At the transition-state theory on optB88-vdW//r²SCAN+rVV10 level, the reaction [C2H2N3]* + Ru(EtCp)2 → EtCp* + [C2H2N3]Ru(EtCp) (Ru(EtCp)2 = bis(ethylcyclopentadienyl)ruthenium) at a full inhibitor layer of 1,2,4-triazole (bound by triazole + OH* → C2H2N3* + H2O; 3.4 per nm²), less one molecule per cell, on amorphous SiO2 with 4.1 OH per 100 Å² of surface (1.45 nm² cell, gas at 10 Pa) (remark: not checked against measurements; a higher saddle may lie on the way; from a constrained structure, not a true saddle; one patch of a glass that a learned potential made; the by-product is still bonded; the slab has a lower form; with estimated vibrations) shows a base-10 logarithm of the per-site net rate in s⁻¹ at 150 °C, assuming no competing reactions of -32.9, a base-10 logarithm of the per-site net rate in s⁻¹ at 250 °C, assuming no competing reactions of -27.3 and a base-10 logarithm of the per-site net rate in s⁻¹ at 350 °C, assuming no competing reactions of -23.4.

At the PBE0-D3(BJ) on r²SCAN+rVV10 geometries level, the reaction Si-C + H2 → Si-H + H-C of one molecule with one Si-C bond in hydrogenated amorphous silicon carbonitride (SiCN:H) with 39% H (modelled as Si36N22C28H54) (mean over 3 typical bonds) (remark: barely checked against measurements; the glass is a bond-switching model; probably about 0.2 eV too low, to judge by coupled cluster on molecules) shows a transition-state energy relative to the gas-phase molecule and pristine glass of 3.22 eV and an energy barrier relative to the most stable pre-reaction complex at the bond of 3.30 eV.

According to transition-state theory with Eckart tunneling on ωB97M-V//ωB97X-D3(BJ), the silyl-transfer reaction CrO2Cl2 + Si2H6 → CrO2(SiH3)Cl + SiH3Cl in the gas phase (remark: not checked against measurements) has a log10 of the high-pressure-limit rate constant (cm³ molecule⁻¹ s⁻¹) at 100 °C of -34.5, a log10 of the high-pressure-limit rate constant (cm³ molecule⁻¹ s⁻¹) at 200 °C of -30.3, a log10 of the high-pressure-limit rate constant (cm³ molecule⁻¹ s⁻¹) at 300 °C of -27.6 and a log10 of the high-pressure-limit rate constant (cm³ molecule⁻¹ s⁻¹) at 400 °C of -25.6.

At the one-shot HSE06 on r²SCAN+rVV10 orbitals and geometries level, a vacuum-separated HfO2 (-101) slab containing 7 cation layers and constructed from the monoclinic structure (space group P21/c) (bare) (remark: this method missed its lab check; the k-mesh can miss a band edge) shows an IE from the bulk valence band edge (two-face mean) of 7.80 eV.

According to r2SCAN meta-GGA, a Zn atom (bonded to 4 O; 2.53 Å from the defect) at interstitial H (charge -1; as a hydroxyl; nearest metals Ga at 2.4 Å, Ga at 2.5 Å, Zn at 2.5 Å, Ga at 2.8 Å and In at 2.8 Å) in amorphous InGaZnO4 quenched at 3 K/ps (remark: such values missed their lab check; a learned potential made the glass; the structure isn't a minimum in HSE06; metals trap two of the electrons, and in HSE06 such forms are almost never as stable as charge +1; includes a lasting rearrangement of the glass; the sign means little, as η is near 1) has a ⁶⁷Zn quadrupole coupling C_Q (eQV_zz/h) of -23.5 MHz and an EFG asymmetry parameter η of 1.

At the transition-state theory on rev-vdW-DF2//r²SCAN+rVV10 level, the reaction O-H* + BCl3 → O-BCl2* + HCl on amorphous Al2O3 with 7.2 OH per 100 Å² of surface (1.11 nm² cell, gas at 10 Pa) (remark: this method missed its lab check on sticking probabilities; a lower path may exist; includes a surface proton's move; one patch of a glass that a learned potential made; other bonds change too; the saddle may be that of another motion; the slab has a lower form; with estimated vibrations) shows a base-10 logarithm of the per-site net rate in s⁻¹ at 150 °C, assuming no competing reactions of 4.3, a base-10 logarithm of the per-site net rate in s⁻¹ at 250 °C, assuming no competing reactions of 4.3, a base-10 logarithm of the per-site net rate in s⁻¹ at 350 °C, assuming no competing reactions of 4.3 and a base-10 logarithm of the per-site net rate in s⁻¹ at 450 °C, assuming no competing reactions of 4.2.

According to RPBE//r²SCAN+rVV10, the reaction H* + H* → H2(g) (recombinative desorption) at neighbouring atoms of two dimers in one row (Si-H and Si-H) on H-covered Si0.5Ge0.5(001)-2×1 (2.46 nm² cell) (remark: not checked against measurements; one random arrangement of the alloy) has a reaction energy to the separated products of 2.11 eV, a ΔE(ads. products), pre-desorption reaction energy of 2.14 eV and an energy of desorption of the gaseous product of -0.03 eV.

At the DD-PBE0 on HSE06 geometries level, the B_C-O_i associate in 4H-SiC (4H polytype, charge +2, spin 1/2, on the quasi-cubic site of C, about Cs symmetry, nucleus: Si with 3 C at 1.84 to 1.86 Å and 1 B at 1.96 Å, 1.96 Å from the atom with the most spin, mean of 2 alike) shows a net spin within the atom's Voronoi cell of 0.087 electrons.